Computed values

corundum-type Ga$_2$O$_3$, $\mathrm{Ag_{Ga}}$ defect, atoms exchanged with reservoirs of the pure elements; HSE06 (remark: not checked against measurements); defect formation enthalpy with the Fermi energy at midgap: 6.76 eV; favoured charge state with the Fermi energy at the middle of the band gap: 0.00 e; E$_f$(q = +2, E$_F$ = E$_{VBM}$): 4.64 eV; E$_f$(q = +1, E$_F$ = E$_{VBM}$): 5.52 eV; E$_f$(q = 0, E$_F$ = E$_{VBM}$): 6.76 eV; E$_f$(q = -1, E$_F$ = E$_{VBM}$): 9.17 eV
gas-phase dissociative ionization e⁻ + Ru(Me-amd)(CO) → Ru(Me-amd)⁺ + CO + 2 e⁻, Me-amd: N,N'-dimethylacetamidinato; B2GP-PLYP-D3(BJ)//ωB97X-D3(BJ) (remark: not checked against measurements); 0 K thermochemical limit for the reaction: 8.54 eV
gas-phase ion-pair process e⁻ + Mg(CF$_3$)Cl → MgCl⁺ + CF$_3$⁻ + e⁻; CCSD(T)//ωB97X-D3(BJ) (remark: not checked against measurements); 0 K thermochemical limit for the reaction: 8.77 eV
amorphous In-Zn-O with In:Zn = 1:1, O atom (bonded to 2 In and 2 Zn; 3.08 Å from the defect) at an O vacancy (charge 0; the missing O was bonded to 2 In and 1 Zn; nearest metals In at 1.7 Å, Zn at 1.7 Å, In at 1.8 Å, Zn at 3.4 Å and Zn at 3.5 Å); r2SCAN (remark: such values missed their lab check; a learned potential made the glass); C_Q(¹⁷O): -2.61 MHz; quadrupole asymmetry parameter η: 0.45
GaN in #186, V_N at the (11-20) prismatic stacking fault (PSF), 1/2[1-101] shift, net charge +1 in units of the elementary charge; PBEsol on r2SCAN geometries (remark: not checked against measurements); segregation energy at the site closest to the fault plane (negative = bound): -0.443 eV
isolated He⁰–As⁰ atom pair, most stable electronic state found, E = 0 for the dissociated atoms; scalar-relativistic CCSD(T) (remark: not checked against measurements); pair interaction energy at an interatomic distance of 0.07 Å: 8023.9 eV; pair interaction energy at an interatomic distance of 0.1 Å: 4704.3 eV; pair interaction energy at an interatomic distance of 0.125 Å: 3282.6 eV; pair interaction energy at an interatomic distance of 0.15 Å: 2391.0 eV; pair interaction energy at an interatomic distance of 0.2 Å: 1368.2 eV; pair interaction energy at an interatomic distance of 0.25 Å: 842.9 eV
In-Sb bond breaking by HCl(aq) in InSb modeled as an InCl$_2$(H$_2$O)-SbH$_2$ cluster, pathway with the new ligand coordinating to the metal first, 3 additional explicit waters, preformed etchant complex at 1 mol/L; ωB97M-V/C-PCM//B3LYP-D4 (remark: this method missed its lab check; includes the metal's uptake of water; the metal may hold too few waters); Gibbs energy change ΔG for forming the prereaction complex from the separated reactants at 25 °C: 12.0 kJ mol⁻¹; Gibbs free energy change at 25 °C from the separated reactants to transition state 1 (In-Cl bond-forming step): 28.4 kJ mol⁻¹; Gibbs free energy of the first intermediate (bond intact, new non-water ligand on the metal) relative to the separated reactants at 25 °C: -11.6 kJ mol⁻¹; relative Gibbs energy of TS2 (2 H transfers, 25 °C, separated reactants = 0): 82.9 kJ mol⁻¹; relative Gibbs energy ΔG of INT2 (bond uncleaved, incoming non-water group bound to the metal, 25 °C, separated reactants as zero): 13.0 kJ mol⁻¹; ΔG$_{PC}$ relative to isolated reactants (T = 25 °C): -14.1 kJ mol⁻¹
amorphous SiO$_2$ with 4.1×10¹⁴ OH/cm², reaction [C4H9O3P]H* + HfCp2Me2 → [C4H9O3P]Hf(C5H5)2Me* + CH4 (HfCp2Me2 = bis(cyclopentadienyl)dimethylhafnium) at a full inhibitor layer of butylphosphonic acid (bound by BuPO3H2 + OH* → PC4H10O3* + H2O; 3.4 per nm²), 1.45 nm² supercell, gas pressure 10 Pa; transition-state theory on HSE06-D3(BJ)//r2SCAN+rVV10 (remark: not checked against measurements; one patch of a glass that a learned potential made; the slab has a lower form; with estimated vibrations); log10(net TOF / s⁻¹) at 150 °C, without competing reactions: -0.3; log10(net TOF / s⁻¹) at 250 °C, without competing reactions: -0.6; log10(net TOF / s⁻¹) at 350 °C, without competing reactions: -0.7
gaseous Al(CH3)Cl2; PBE0-D3(BJ); permanent dipole moment: 2.05 D; highest occupied molecular orbital energy: -8.89 eV; computed ε$_{LUMO}$ − ε$_{HOMO}$: 7.95 eV; zero-point vibrational energy: 101.7 kJ mol⁻¹; S⦵ at 298 K: 331 J/(mol K)
CH$_2$OH(ads) on Ru(0001) with an initial EtCp coverage of 1.3 per nm², 1.59 nm² surface supercell; rev-vdW-DF2; closest C(ads)–Ru(surf) contact: 2.13 Å; closest O(ads)–Ru(surf) contact: 2.31 Å; maximum C–H bond distance in the adsorbate: 1.15 Å; C–O bond distance in the adsorbate: 1.48 Å; O–H bond distance in the adsorbate: 0.99 Å
superlattice of alternating rutile TiO$_2$ and HfO$_2$ layers in the (110) orientation, space group Pm, 1 then 1 cation planes repeated, no applied stress; r2SCAN+rVV10 (remark: not checked against measurements); ECoN(Hf): 6; largest hafnium shift from the ideal position: 0.02 Å; largest oxygen shift from the ideal position: 0.08 Å
Sn(O$_2$CH)⁺ + O$_2$CH + 2e⁻ channel in electron ionization of gas-phase Sn(O$_2$CH)$_2$; B2GP-PLYP-D3(BJ)//ωB97X-D3(BJ) (remark: not checked against measurements); 0 K thermochemical limit for the reaction: 11.27 eV
the fcc Rh(001) / 3.5 O atoms per nm² / fcc Rh(001) junction, listed from the bottom up, close-packed rows parallel; RPBE (remark: the same calculation in r2SCAN missed its lab check; an idealized interface); separation energy per unit area at the weakest plane: 3.05 J/m2
MoF6 adsorbed on bare monoclinic HfO2(-111), coverage 0.76 per nm², intact; RPA@PBEsol//r2SCAN+rVV10 (remark: not checked against measurements; at best metastable, as a reacted form is lower in r2SCAN+rVV10); binding energy to the surface (negative if bound): -2.50 eV
the second transition state in the aqueous cleavage of the Ge-N bond of Ge(OH)3-NH2 (a cluster model of the oxidised surface of a nitride of Ge) by water, 3 further explicit waters, in pure water, associative path; at this point: Ge-N breaks; ωB97M-V/SMD//B3LYP-D4; bond order (Wiberg) of the Ge–N linkage to the departing fragment: 0.08; q$_{IAO}$(central Ge): 1.76 e; IAO atomic charge on the departing N atom: -0.86 e
NbAs in #109, freestanding (100) thin film (t = 0.69 nm), 4 atomic planes, ordered array of 2.4 H adatoms per nm² on the upper surface; PBEsol on rescaled r2SCAN geometries (remark: a slightly lower magnetic state may exist); DOS(E$_F$) normalised by the number of atoms in the conductor: 0.755 states/(eV atom)